First-principles data

Calculations on Hf3ZrNb2N6 (P-6m2) with DFT-PBEsol yield a density of states within about 0.4 eV of the Fermi level of 0.338 states/eV per atom, a shear modulus (Hill average) of 170.5 GPa, a Young's modulus (Hill average) of 428.6 GPa, an elastic constant C11 of 543.0 GPa, an elastic constant C12 of 170.4 GPa and an elastic constant C13 of 162.1 GPa.
With DFT-PBEsol, we obtain for ordered V5In0.5Ga0.5 (C2/m) (+1% equibiaxial strain in (100)) a density of states within about 0.4 eV of the Fermi level of 1.018 states/eV per atom, an energy relative to the unstrained cell of 2.608 meV/atom and a mean in-plane stress, positive in tension of 2.826 GPa.
With DFT-r2SCAN, we obtain for GdSnO (C2/m) a density of states within about 0.4 eV of the Fermi level of 0.337 states/eV per atom, a shear modulus (Hill average) of 43.43 GPa, a Young's modulus (Hill average) of 110.4 GPa, a highest zone-centre vibration of the computed cell of 437.8 cm⁻¹, a largest spin moment on one atom of 6.905 μB and a Poisson's ratio (Hill average) of 0.271.
Calculations on Ti5NbAl2C4 (P3m1) with r2SCAN+SOC yield a density of states within about 0.4 eV of the Fermi level of 0.317 states/eV per atom.
With MS-B86bl, we obtain for CrCu3Te4 (P-43m) a density of states within about 0.4 eV of the Fermi level of 0.479 states/eV per atom, a spin polarisation near the Fermi level of 25.52 % and a largest spin moment on one atom of 2.196 μB.
With vdW-DF3-opt2, we obtain for Zn4Cu4As3P (I4mm) a density of states within about 0.4 eV of the Fermi level of 0.258 states/eV per atom.
With optB88-vdW, we obtain for WF5 (C2/c) (+2.4% equibiaxial strain in (001)) a density of states within about 0.4 eV of the Fermi level of 0.642 states/eV per atom, an energy relative to the unstrained cell of 3.552 meV/atom and a mean in-plane stress, positive in tension of 1.779 GPa.
With DFT-r2SCAN, we obtain for magnetite (Fe3O4) (Fd-3m) (at 20 GPa) a density of states within about 0.4 eV of the Fermi level of 0.413 states/eV per atom and a spin polarisation near the Fermi level of -97.28 %.
Calculations on ordered Pt5Sn0.5Ge0.5 (P-1) with GAM yield a density of states within about 0.4 eV of the Fermi level of 0.839 states/eV per atom.
Calculations on zinc-blende GaBi with optB88-vdW yield a density of states within about 0.4 eV of the Fermi level of 0.150 states/eV per atom.
With rVV10, we obtain for Re2MoS5Te (Cm) a density of states within about 0.4 eV of the Fermi level of 0.527 states/eV per atom and a highest zone-centre vibration of the computed cell of 376.5 cm⁻¹.
Calculations on W2CuRuIr2Rh2 (C222) with OFR2 yield a density of states within about 0.4 eV of the Fermi level of 0.650 states/eV per atom.
Calculations on Ir2RhCo2 (Cmcm) with DFT-HSE06 (remark: doubtful: the cell isn't fully relaxed) yield a density of states within about 0.4 eV of the Fermi level of 0.591 states/eV per atom, a spin polarisation near the Fermi level of -19.87 %, a largest spin moment on one atom of 2.448 μB and an energy of mixing from Rh3Co2 and Ir3Co2 in the I4/mmm structure of 31.65 meV/atom.
With SCAN, we obtain for MgYAl4 (P-3m1) a density of states within about 0.4 eV of the Fermi level of 0.446 states/eV per atom.
With DFT-PBEsol, we obtain for HT-TiPtGe (Pnma) a density of states within about 0.4 eV of the Fermi level of 0.463 states/eV per atom, a shear modulus (Hill average) of 82.48 GPa, a Young's modulus (Hill average) of 216.1 GPa, a Poisson's ratio (Hill average) of 0.310, a longitudinal speed of sound in a polycrystal of 5.126 km/s and a transverse speed of sound in a polycrystal of 2.689 km/s.
With DFT (LDA), we obtain for V2Ru (C2/m) a density of states within about 0.4 eV of the Fermi level of 0.821 states/eV per atom.
Calculations on V3Cr2 (Fmmm) with DFT-HSE06 (remark: doubtful: it relaxed to a cell whose proportions differ from the given one's by over 8%) yield a density of states within about 0.4 eV of the Fermi level of 0.670 states/eV per atom.
Calculations on RhAu2Zn3 (P4/mmm) with HISS yield a density of states within about 0.4 eV of the Fermi level of 0.189 states/eV per atom.
Calculations on ScCu2Au2Sn (Imm2) with DFT-HSE06 yield a density of states within about 0.4 eV of the Fermi level of 0.421 states/eV per atom and a highest zone-centre vibration of the computed cell of 258.1 cm⁻¹.
With r2SCAN+D3(BJ), we obtain for Ti2Mo2S5Te3 (P3m1) (+1.5% uniaxial strain along [1-100]) a density of states within about 0.4 eV of the Fermi level of 0.393 states/eV per atom, an energy relative to the unstrained cell of 1.193 meV/atom and a uniaxial stress, positive in tension of 1.440 GPa.
Calculations on In3NPSb (P1) with DFT-PBEsol yield a density of states within about 0.4 eV of the Fermi level of 0.149 states/eV per atom.
Calculations on Ba2Br5 (Ibam) (-2.25% equibiaxial strain in (001)) with DFT-HSE06 yield a density of states within about 0.4 eV of the Fermi level of 0.181 states/eV per atom, an energy relative to the unstrained cell of 5.678 meV/atom and a mean in-plane stress, positive in tension of -1.285 GPa.
With optB88-vdW, we obtain for LuScIn4S8 (C2/m) (-3% equibiaxial strain in (010)) a density of states within about 0.4 eV of the Fermi level of 0.393 states/eV per atom.
With GAM, we obtain for LuScHfC2 (Imm2) a density of states within about 0.4 eV of the Fermi level of 0.449 states/eV per atom and an energy of mixing from Sc2HfC2 and Lu2HfC2 in the Immm structure of 17.04 meV/atom.
With TPSS, we obtain for CsCl-type CaPd (Pm-3m) a density of states within about 0.4 eV of the Fermi level of 0.379 states/eV per atom.
Calculations on TiSn2S2Se4 (C2/m) with rVV10 yield a density of states within about 0.4 eV of the Fermi level of 0.316 states/eV per atom, a shear modulus (Hill average) of 16.46 GPa, a Young's modulus (Hill average) of 42.78 GPa and a Poisson's ratio (Hill average) of 0.299.
Calculations on Zr3V3C2N4 (P3m1) with DFT-HSE06 yield a density of states within about 0.4 eV of the Fermi level of 0.342 states/eV per atom.
With HSE12s, we obtain for AuAg (Pmma) a density of states within about 0.4 eV of the Fermi level of 0.241 states/eV per atom.
With DFT-PBEsol, we obtain for MgCd2Sc6Zn3 (Cmmm) a density of states within about 0.4 eV of the Fermi level of 0.890 states/eV per atom, a shear modulus (Hill average) of 38.56 GPa, a Young's modulus (Hill average) of 98.49 GPa, a highest zone-centre vibration of the computed cell of 267.4 cm⁻¹, an energy of mixing from MgSc2Zn and CdSc2Zn in the P4/mmm structure of -2.703 meV/atom and a Poisson's ratio (Hill average) of 0.277.
Calculations on Fe2P-type Pt2Ge (P-62m) with DFT (LDA) yield a density of states within about 0.4 eV of the Fermi level of 0.231 states/eV per atom.
Calculations on ScZrCoZn (P4mm) with optB86b-vdW yield a density of states within about 0.4 eV of the Fermi level of 0.829 states/eV per atom, a spin polarisation near the Fermi level of -0.34 % and a largest spin moment on one atom of 0.765 μB.
With DFT-HSE06, we obtain for VMoSi2Ge2 (Cm) a density of states within about 0.4 eV of the Fermi level of 0.287 states/eV per atom, a highest zone-centre vibration of the computed cell of 364.0 cm⁻¹ and an energy of mixing from VMoSi4 and VMoGe4 in the C2/m structure of 27.11 meV/atom.